Simulation summary

cubic ZrVF$_6$ in Fm-3m was studied in r²SCAN+U and HSE06, where its high-frequency dielectric constant ε$_∞$ equals 2.19, its ionic permittivity equals 2.35, its refractive index equals 1.48, its birefringence δ equals 0.000, its R (below E$_g$) equals 0.038 and its electronic polarizability volume equals 9.24 Å³ per formula unit. Within HSE, cubic Sr$_2$YAsO$_6$ in Fm-3m is found to have a high-frequency dielectric constant ε$_∞$ of 3.66, a refractive index of 1.91, a birefringence δ of 0.000, a R (below E$_g$) of 0.098 and an electronic polarizability volume of 14.6 Å³ per formula unit. rhombohedral MoSiP$_3$O$_{11}$ in R-3c was studied in HSE, where its high-frequency dielectric constant ε$_∞$ equals 2.64, its refractive index equals 1.62, its birefringence δ equals 0.010, its R (below E$_g$) equals 0.057 and its electronic polarizability volume equals 17.5 Å³ per formula unit. Within r²SCAN, cubic Cu$_3$N is found to have a high-frequency dielectric constant ε$_∞$ of 12.5, an ionic permittivity of 0.36, a refractive index of 3.54, a birefringence δ of 0.000, a R (below E$_g$) of 0.313 and an electronic polarizability volume of 10.3 Å³ per formula unit. Within r²SCAN, orthorhombic La$_3$BO$_3$N$_2$ in Pnma is found to have a high-frequency dielectric constant ε$_∞$ of 5.21, an ionic permittivity of 19.5, a refractive index of 2.28, a birefringence δ of 0.090, a R (below E$_g$) of 0.153 and an electronic polarizability volume of 18.1 Å³ per formula unit. beta-SnWO$_4$ was studied in HSE, where its high-frequency dielectric constant ε$_∞$ equals 3.87, its refractive index equals 1.97, its birefringence δ equals 0.000, its R (below E$_g$) equals 0.106 and its electronic polarizability volume equals 11.6 Å³ per formula unit. Within r²SCAN and PBEsol+U, SnCrAuS₃ in Cmcm is found to have a high-frequency dielectric constant ε$_∞$ of 17.8, an ionic permittivity of 8.34, a refractive index of 4.22, a birefringence δ of 0.113, a R (below E$_g$) of 0.381 and an electronic polarizability volume of 25.2 Å³ per formula unit. Within HSE, orthorhombic CoTeO$_3$ in Pnma is found to have a high-frequency dielectric constant ε$_∞$ of 4.84, a refractive index of 2.20, a birefringence δ of 0.154, a R (below E$_g$) of 0.140 and an electronic polarizability volume of 8.14 Å³ per formula unit.